Calculated properties

When beta-NaFeO2-type cadmium germanium nitride is calculated with r2SCAN, the dominant Raman mode frequency is 560 cm^-1, the percent of the area under the Raman spectrum due to the strongest band is 51, the absolute Raman scattering efficiency of the strongest line is 200 ×10⁻⁹ per cm per sr, the total Raman scattering efficiency is 390 ×10⁻⁹ per cm per sr and the ⟨ε∞⟩ is 6.10.
When As2 Cu1 Ga3 Te2 (P4̄m2) is calculated with r2SCAN+rVV10 and r2SCAN, the highest longitudinal piezoelectric constant e is 0.19 C/m2, the largest longitudinal piezoelectric modulus d is 2.0 pC/N, the max. piezo charge constant d (shear mode) is 3.6 pC/N, the hydrostatic piezoelectric strain coefficient (magnitude) is 0.0 pC/N, the longitudinal g_max is 16.2 mV m/N and the highest thickness coupling coefficient k_t² is 0.2 %.
We ran HSE06 + spin-orbit coupling on free carriers (electrons) in strontium zirconium oxide (Imma) and found that its maximum PF/τ at 300 K with a Seebeck coefficient of at least 100 μV/K in magnitude is 5.0 ×10¹⁰ W/(m K² s) and its maximum PF/τ at 600 K with a Seebeck coefficient of at least 100 μV/K in magnitude is 26 ×10¹⁰ W/(m K² s).
We ran r2SCAN on Hf5GaSb3 (P63/mcm) and found that its highest phonon frequency ω_max is 238 cm^-1, its mean phonon frequency is 133 cm^-1, its Debye characteristic temperature from the first moment of the phonon spectrum is 256 K, its largest frequency gap in the phonon band structure is 0 cm^-1, its zero-point energy is 24.8 meV atom⁻¹ and its specific heat cv at 298 K is 0.163 J/(g K).
We ran HSE06 + spin-orbit coupling on electrons in RbAl(SO4)2 (P-3m1) and found that its S at carrier concentration 1e+18 cm⁻³ and T = 600 K is -499 μV/K, its S at carrier concentration 1e+19 cm⁻³ and T = 600 K is -303 μV/K and its S at carrier concentration 1e+20 cm⁻³ and T = 600 K is -128 μV/K.
We ran HSE06 + spin-orbit coupling on free carriers (electrons) in As2 Ba1 In2 (P2/m) and found that its peak τ-scaled power factor σS²/τ at 300 K is 2.5 ×10¹⁰ W/(m K² s), its peak τ-scaled power factor σS²/τ at 600 K is 11 ×10¹⁰ W/(m K² s) and its peak τ-scaled power factor σS²/τ at 900 K is 27 ×10¹⁰ W/(m K² s).
We ran r2SCAN on A15 Mo₃Ge (Pm3̄n) and found that its relative increase in electrical resistivity with temperature at 300 K is 0.38 % per K, its electrical resistivity at 77 K is 1.7 μΩ·cm, its 8 nm wire resistivity at 300 K along the best of three axes is 28 μΩ·cm, its current-weighted electron mean free path at 300 K is 6.5 nm, its Drude relaxation time at 300 K is 9.6 fs and its Wiedemann–Franz electronic thermal conductivity at 300 K is 48 W/mK.
When MnInCr2O6 (P1) (at 600 K) is calculated with r2SCAN+U, the lattice thermal conductivity along the a axis is 5.1 W/mK, the κ_lat (b axis) is 4.8 W/mK and the phonon thermal conductivity parallel to c is 5.2 W/mK.
We ran r2SCAN on Mg2 O7 Ta2 (P1̄) and found that its dominant Raman mode frequency is 834 cm^-1, its percent of the area under the Raman spectrum due to the strongest band is 26, its absolute Raman scattering efficiency of the strongest line is 120 ×10⁻⁹ per cm per sr, its total Raman scattering efficiency is 470 ×10⁻⁹ per cm per sr and its ⟨ε∞⟩ is 3.68.
When hafnium titanate (P1) is calculated with r2SCAN, the dominant Raman mode frequency is 416 cm^-1, the percent of the area under the Raman spectrum due to the strongest band is 8, the absolute Raman scattering efficiency of the strongest line is 170 ×10⁻⁹ per cm per sr, the total Raman scattering efficiency is 2200 ×10⁻⁹ per cm per sr and the ⟨ε∞⟩ is 5.36.
When MgSnN2 (I-42d) is calculated with HSE06, the ε_inf is 5.29, the real part of the refractive index is 2.30, the double refraction is 0.076, the sub-bandgap reflectance is 0.155 and the electronic polarizability is 7.84 Å³ per formula unit.
When Ba1 P3 (C2/m) (temp. 300 K) is calculated with r2SCAN, the median group velocity of heat-carrying phonons along the direction of highest thermal conductivity is 2.0 km/s and the median lifetime of heat-carrying phonons along the direction of highest thermal conductivity is 12 ps.
We ran r2SCAN on CuGaOS (P21/c) (remark: has imaginary modes) and found that its ε_inf is 6.23, its real part of the refractive index is 2.50, its double refraction is 0.106, its sub-bandgap reflectance is 0.183, its electronic polarizability is 10.2 Å³ per formula unit and its ωLO,max is 696 cm^-1.
When Y4CoCr3O12 (P-1) (at 600 K) is calculated with r2SCAN+U, the frequency ω at which the normalized cumulative κL reaches 50% is 81 cm^-1 and the frequency ω at which the normalized cumulative κL reaches 90% is 243 cm^-1.
We ran r2SCAN on Mg1 S2 Zn1 (Pna2₁) and found that its calculated smallest direct band-gap energy Eg,dir is 3.49 eV.
When MnF4 (I41/a) is calculated with r2SCAN+U and HSE06, the ε_inf is 2.71, the lattice contribution to the static dielectric constant is 2.50, the real part of the refractive index is 1.65, the double refraction is 0.094, the sub-bandgap reflectance is 0.059 and the electronic polarizability is 5.21 Å³ per formula unit.
We ran HSE06 on Bi6 Hf1 O16 P2 (C2) and found that its ε_inf is 4.41, its real part of the refractive index is 2.10, its double refraction is 0.123, its sub-bandgap reflectance is 0.126 and its electronic polarizability is 45.3 Å³ per formula unit.
When Bi1 O4 Ru1 (C2/c) (temp. 300 K) is calculated with r2SCAN, the cubic force at classical thermal amplitudes (% of harmonic) is 15, the percent 4-phonon contribution to τ⁻¹ of heat-carrying phonons is 11 and the coherence contribution to lattice thermal conductivity in percent is 7.
We ran r2SCAN + spin-orbit coupling on tetragonal silver monoxide (remark: The undoped crystal's own electrons and holes change the coefficient by 10 μV/K or more up to 10¹⁹ per cm³ at 300 K, up to 10²⁰ at 600 K and up to 10²¹ at 900 K, and the second set's often at heavier doping and lower temperature too. Those values, of which some even have their sign reversed, hang on the gap, and on giving electrons and holes the same relaxation time. r2SCAN usually makes a gap too narrow. HSE06 gives these bands a gap of 0.89 eV) and found that its a-axis Seebeck coefficient αa (undoped, T = 300 K) is 248 μV/K, its a-axis Seebeck coefficient αa (undoped, T = 600 K) is 184 μV/K, its a-axis Seebeck coefficient αa (undoped, T = 900 K) is 160 μV/K, its thermoelectric power of the undoped crystal parallel to the c axis at 300 K is -406 μV/K, its thermoelectric power of the undoped crystal parallel to the c axis at 600 K is -241 μV/K and its thermoelectric power of the undoped crystal parallel to the c axis at 900 K is -164 μV/K.
When In1 Mg2 N4 V1 (Pmn2₁) is calculated with r2SCAN (remark: signs depend on the cell's orientation), the r51 (ionic) is -0.41 pm/V, the r23 (ionic) is 0.09 pm/V, the r13 (ionic) is -0.16 pm/V, the r33 (ionic) is -0.34 pm/V and the r42 (ionic) is -0.01 pm/V.
We ran r2SCAN on Cu3TeS3F (R3m) (remark: signs depend on the cell's orientation) and found that its r22 (electronic contribution) is -4.12 pm/V, its r33 (electronic contribution) is -4.38 pm/V, its r13 (electronic contribution) is 1.31 pm/V and its r51 (electronic contribution) is 2.05 pm/V.
We ran r2SCAN on O4 Pu1 Sr1 (C2/m) (remark: may be too low, without LO-TO splitting) and found that its highest phonon frequency ω_max is 738 cm^-1.
We ran r2SCAN + spin-orbit coupling on free carriers (electrons) in Ca1 Ge1 Hf1 O5 (C2/c) and found that its S at carrier concentration 1e+18 cm⁻³ and T = 600 K is -483 μV/K, its S at carrier concentration 1e+19 cm⁻³ and T = 600 K is -288 μV/K and its S at carrier concentration 1e+20 cm⁻³ and T = 600 K is -117 μV/K.
When p-type carriers in Cl1 O3 Pb1 V1 (Pnma) is calculated with r2SCAN + spin-orbit coupling, the S at carrier concentration 1e+18 cm⁻³ and T = 900 K is 822 μV/K, the S at carrier concentration 1e+19 cm⁻³ and T = 900 K is 623 μV/K, the S at carrier concentration 1e+20 cm⁻³ and T = 900 K is 425 μV/K and the S at carrier concentration 1e+21 cm⁻³ and T = 900 K is 227 μV/K.